{"formula": "Na3Tl2InO6", "sg": "C2/m, no. 12", "xc": "TASK", "calculated minimum direct band gap [eV]": 2.249}